Calculated properties

Task: estimate the r²SCAN+U result for Cr1 O3 Pr1 (Pnma, No. 62).
Answer: mean Bader charge (Pr) 2.21 e, mean Bader charge (Cr) 1.85 e and mean Bader charge (O) -1.35 e

Task: estimate the DFT (r2SCAN) result for Sr4Al5 (P63/mmc).
Answer: nearest neighbours (Al–Al) 2.74 Å and nearest neighbours (Sr–Al) 3.38 Å

Task: estimate the DFT (r2SCAN) result for Mg2 Rh1 Zr1 (I4/mmm, No. 139).
Answer: plasma frequency 3.70 eV, rms Fermi velocity 4.61 ×10⁵ m/s, resistivity times mean free path 18.3 ×10⁻¹⁶ Ω m², lowest plasma frequency 3.62 eV, highest plasma frequency 3.84 eV and resistivity times mean free path along best axis 15.3 ×10⁻¹⁶ Ω m²

Q: What does hybrid DFT (HSE06) give for Cr1 La2 Mn1 O6 (P2₁/c, No. 14)?
A: The sizes of the largest moments within atomic spheres (Mn) is 3.26 μB and the sizes of the largest moments within atomic spheres (Cr) is 2.45 μB.